{"formula": "HfB2 (hafnium diboride)", "sg": "P6/mmm", "case": "iron on the boron site", "xc": "RPBE on r2SCAN geometries", "magnetic moment of Fe [μB]": 0.74}